Computed values

| formula | space group | system | functional | ΔEf [eV/atom] | observed |
|---|---|---|---|---|---|
| Y3Pt3Ga8 | C2/m | - | r2SCAN | -0.86 | - |
| ruthenium monophosphide | P2_13 | NM calculation | r2SCAN | -0.39 | - |
| sodium iron sulfide (NaFeS2) | R3 | - | r2SCAN | -0.84 | - |
| barium manganate(V) | R-3m | - | PBE | -2.34 | - |
| EuCuAs | P63/mmc | - | r2SCAN+rVV10 | -0.99 | - |
| NaBe2B | Fm-3m | - | r2SCAN | 0.84 | - |
| ruthenium beryllium phosphide (RuBeP) | F-43m | - | r2SCAN | -0.13 | - |
| α-HgI2 | P42/nmc | - | r2SCAN+D4 | -0.35 | formation enthalpy = -105.4 kJ/mol, or -0.3641 eV/atom (red α, tetragonal) |